Simulation summary

Compound & Space group & System & Functional & Result & observed \\
\hline
Ba2YCu3O7 & Pmmm & - & r²SCAN & density 6.43 g/cm³; energy above competing phases 9 meV/atom; cohesive energy 5.12 eV/atom; states at Fermi level 0.19 per eV per atom & density 6.38 g/cm³ (theoretical (fully dense) density) \\
tetragonal ordered Sn$_{0.5}$Ge$_{0.25}$Si$_{0.25}$ & I$\bar{4}$2d, no. 122 & - & r²SCAN & density 5.02 g/cm³; energy above competing phases 91 meV/atom; cohesive energy 3.68 eV/atom & - \\
BaAgAsS3 & P21/c & - & r2SCAN+rVV10 & density 4.71 g/cm³; energy above competing phases 22 meV/atom; cohesive energy 3.93 eV/atom & - \\
Rh3SnBi2 & P6/mmm & - & r2SCAN+rVV10 & density 11.34 g/cm³; energy above competing phases 207 meV/atom; cohesive energy 4.45 eV/atom; states at Fermi level 0.62 per eV per atom & - \\
rhombohedral CuSc$_{6}$Hf$_{2}$N$_{9}$ & R$\bar{3}$m, no. 166 & - & r²SCAN & density 6.34 g/cm³; energy above competing phases 27 meV/atom; cohesive energy 6.59 eV/atom & - \\
monoclinic La$_{3}$CuO$_{6}$ & P2/m, no. 10 & - & r2SCAN+U+rVV10 & density 6.51 g/cm³; energy above competing phases 10 meV/atom & - \\
triclinic V$_{6}$CN & P$\bar{1}$, no. 2 & - & PBEsol & density 6.11 g/cm³; energy above competing phases 65 meV/atom; states at Fermi level 0.72 per eV per atom & - \\
cubic TiTa$_{3}$C$_{4}$ & Pm$\bar{3}$m, no. 221 & - & r²SCAN & density 12.17 g/cm³; energy above competing phases 1 meV/atom; cohesive energy 8.19 eV/atom; states at Fermi level 0.29 per eV per atom & - \\
CsSr6Nb16O32 & Pmm2 & - & r²SCAN & density 5.55 g/cm³; energy above competing phases 35 meV/atom; cohesive energy 6.55 eV/atom; states at Fermi level 0.11 per eV per atom & - \\
trigonal CaGaAlSi & P3m1, no. 156 & - & r²SCAN & density 3.16 g/cm³; energy above competing phases 84 meV/atom; cohesive energy 3.66 eV/atom; states at Fermi level 0.28 per eV per atom & - \\
cubic Cu$_{3}$Ge$_{2}$Nb$_{2}$O$_{12}$ & Pn$\bar{3}$, no. 201 & - & r2SCAN+U & density 5.99 g/cm³; energy above competing phases 30 meV/atom & - \\
Ca11LaCd10As9Se9 & Cm & - & r2SCAN+rVV10 & density 5.04 g/cm³; energy above competing phases 29 meV/atom; cohesive energy 3.69 eV/atom & - \\
hexagonal RbLaO(CO$_{3}$) & P$\bar{6}$m2, no. 187 & - & r²SCAN & density 4.37 g/cm³; energy above competing phases 62 meV/atom; cohesive energy 5.85 eV/atom & - \\
C15 ErPt$_{2}$ & - & - & r²SCAN & density 16.88 g/cm³; energy above competing phases 58 meV/atom; states at Fermi level 0.53 per eV per atom & - \\
Co2GaGe2 & P-3m1 & - & r²SCAN & density 8.23 g/cm³; cohesive energy 4.07 eV/atom; states at Fermi level 0.297 per eV per atom & - \\
MgGa2Te4 & Pc & - & r²SCAN & density 4.89 g/cm³; energy above competing phases 5 meV/atom; cohesive energy 2.95 eV/atom & - \\
trigonal GaAlS$_{3}$ & P321, no. 150 & - & r2SCAN+rVV10 & density 3.12 g/cm³; energy above competing phases 32 meV/atom; cohesive energy 4.21 eV/atom & - \\
tetragonal VO(AsO$_{4}$) & P4/n, no. 85 & - & r2SCAN+rVV10 & density 4.17 g/cm³; energy above competing phases 7 meV/atom; cohesive energy 5.08 eV/atom & - \\
hexagonal MnNiAs & P$\bar{6}$2m, no. 189 & - & r²SCAN & density 7.62 g/cm³; energy above competing phases 17 meV/atom; states at Fermi level 0.36 per eV per atom & - \\
rhombohedral Ta$_{6}$Au$_{7}$C$_{4}$ & R$\bar{3}$m, no. 166 & - & r²SCAN & density 16.58 g/cm³; energy above competing phases 8 meV/atom; cohesive energy 6.42 eV/atom; states at Fermi level 0.41 per eV per atom & - \\
Bi12O16(AsO4) & I23 & - & r2SCAN+rVV10 & density 9.12 g/cm³; energy above competing phases 14 meV/atom; cohesive energy 4.11 eV/atom; states at Fermi level 0.16 per eV per atom & - \\
tetragonal BaLa$_{5}$AlSiN$_{2}$ & P4/mmm, no. 123 & - & r²SCAN & density 5.64 g/cm³; energy above competing phases 110 meV/atom; cohesive energy 4.76 eV/atom; states at Fermi level 0.43 per eV per atom & - \\
monoclinic Be$_{2}$GeSiAs$_{4}$ & P2$_{1}$, no. 4 & - & r2SCAN+rVV10 & density 4.53 g/cm³; cohesive energy 3.87 eV/atom & - \\
4H-GaN & - & - & r²SCAN & density 6.11 g/cm³; energy above competing phases -642 meV/atom; cohesive energy 4.46 eV/atom & GaN (wurtzite, P63mc): cohesive energy 4.53 eV per atom; GaN (zincblende, wurtzite): density 6.1 g/cm³ (300 K) \\
hexagonal Y$_{6}$MoSb$_{2}$ & P$\bar{6}$2m, no. 189 & spin polarisation off & r²SCAN & density 5.74 g/cm³; cohesive energy 4.55 eV/atom; states at Fermi level 0.532 per eV per atom & - \\
monoclinic HgTa$_{2}$S$_{4}$ & P2/c, no. 13 & - & r2SCAN+rVV10 & density 7.95 g/cm³; energy above competing phases 2 meV/atom; cohesive energy 5.29 eV/atom; states at Fermi level 0.63 per eV per atom & - \\
hexagonal Na$_{4}$Ga$_{3}$Ge$_{3}$O$_{12}$(OH) & P6$_{3}$, no. 173 & - & r²SCAN & density 3.45 g/cm³; energy above competing phases 60 meV/atom; cohesive energy 4.53 eV/atom & - \\
SrLa3Al4O12 & P4/mmm & - & r²SCAN & density 6.13 g/cm³; cohesive energy 6.53 eV/atom; states at Fermi level 0.419 per eV per atom & - \\
orthorhombic Co$_{2}$FeSi & Cmcm, no. 63 & spin polarisation off & r²SCAN & density 8.24 g/cm³; cohesive energy 4.64 eV/atom; states at Fermi level 0.955 per eV per atom & - \\
tetragonal Tl$_{2}$ZnGeTe$_{4}$ & I$\bar{4}$2m, no. 121 & - & r2SCAN+rVV10 & density 7.21 g/cm³; energy above competing phases -6 meV/atom; cohesive energy 2.88 eV/atom & - \\
monoclinic Mo$_{3}$ZnSi$_{5}$ & C2, no. 5 & - & r²SCAN & density 6.71 g/cm³; energy above competing phases 52 meV/atom; cohesive energy 4.99 eV/atom; states at Fermi level 0.36 per eV per atom & - \\
tetragonal TaNi$_{5}$Be$_{2}$ & P4/mmm, no. 123 & - & r²SCAN & density 9.85 g/cm³; energy above competing phases 47 meV/atom; cohesive energy 5.21 eV/atom; states at Fermi level 0.60 per eV per atom & - \\